{"compound": "Ba2Zn3As2O2", "space_group": "I4/mmm", "system": "(118) surface", "method": "r²SCAN", "surface energy per unit area [J m-2]": 0.70}
{"compound": "Al3 Sc2", "space_group": "No. 43", "system": "(1 1 1) face", "method": "r²SCAN", "surface energy per unit area [J m-2]": 1.43}
{"compound": "Bi3 In3 Se8", "space_group": "No. 166", "system": "(10-11) face", "method": "r²SCAN+rVV10", "surface energy per unit area [J m-2]": 0.31}
{"compound": "Cu2 Mg1 Sn1 Te4", "space_group": "No. 82", "system": "(1 1 2) face", "method": "r²SCAN+rVV10", "remark": "may be polar", "surface energy per unit area [J m-2]": 0.49}
{"compound": "Ag4 Mg3", "space_group": "No. 139", "system": "(1 1 0) face", "method": "r²SCAN", "surface energy per unit area [J m-2]": 0.94}
{"compound": "GdFeO3-type SRO", "system": "(0 1 0) face", "method": "r²SCAN", "surface energy per unit area [J m-2]": 1.34}
{"compound": "Cs6HgO2", "space_group": "P-31m", "system": "(21-30) surface", "method": "r²SCAN+rVV10", "surface energy per unit area [J m-2]": 0.20}
{"compound": "Al7 Cu2 Y3", "space_group": "No. 166", "system": "(10-14) face", "method": "r²SCAN", "surface energy per unit area [J m-2]": 1.49}
{"compound": "La2 Sr1 Te4", "space_group": "No. 122", "system": "(1 0 0) face", "method": "r²SCAN", "surface energy per unit area [J m-2]": 0.50}
{"compound": "Sr3CaSi8", "space_group": "R32", "system": "(21-31) surface", "method": "r²SCAN", "surface energy per unit area [J m-2]": 0.81}
{"compound": "Mn5 Sn7", "space_group": "No. 107", "system": "(3 1 2) face", "method": "r²SCAN", "surface energy per unit area [J m-2]": 0.76}
{"compound": "BaSiP2", "space_group": "I-42d", "system": "(211) surface", "method": "r²SCAN", "surface energy per unit area [J m-2]": 0.73}
{"compound": "RbAgHfSe3", "space_group": "Cmcm", "system": "(130) surface", "method": "r²SCAN", "surface energy per unit area [J m-2]": 0.26}
{"compound": "Cl1 S4 Sb3", "space_group": "No. 9", "system": "(1 1 -2) face", "method": "r²SCAN", "surface energy per unit area [J m-2]": 0.10}
{"compound": "S3 Sb1 Sc4", "space_group": "No. 194", "system": "(20-23) face", "method": "r²SCAN+rVV10", "surface energy per unit area [J m-2]": 1.14}
{"compound": "Hg2 S3 Te1 Zn2", "space_group": "No. 5", "system": "(1 0 -1) face", "method": "r²SCAN+rVV10", "surface energy per unit area [J m-2]": 0.47}
{"compound": "AgZnInSe3", "space_group": "I-42d", "system": "(110) surface", "method": "r²SCAN", "surface energy per unit area [J m-2]": 0.35}
{"compound": "NdBiAl2O6", "space_group": "Imm2", "system": "(130) surface", "method": "r²SCAN+rVV10", "surface energy per unit area [J m-2]": 1.55}
{"compound": "Ga1 K1 Sb4", "space_group": "No. 62", "system": "(0 0 1) face", "method": "r²SCAN+rVV10", "surface energy per unit area [J m-2]": 0.54}
{"compound": "Au2 Ca1", "space_group": "No. 74", "system": "(1 1 2) face", "method": "r²SCAN", "surface energy per unit area [J m-2]": 0.83}
{"compound": "Al8BiP7", "space_group": "F-43m", "system": "(110) surface", "method": "r²SCAN", "surface energy per unit area [J m-2]": 0.84}
{"compound": "As1 Cu1", "space_group": "No. 194", "system": "(10-11) face", "method": "r²SCAN", "surface energy per unit area [J m-2]": 0.57}
{"compound": "Ag1 Ga1 S4 Sn1", "space_group": "No. 82", "system": "(1 0 1) face", "method": "r²SCAN+rVV10", "surface energy per unit area [J m-2]": 0.59}
{"compound": "ZrTe4", "space_group": "P4/mcc", "system": "(110) surface", "method": "r²SCAN", "surface energy per unit area [J m-2]": 0.12}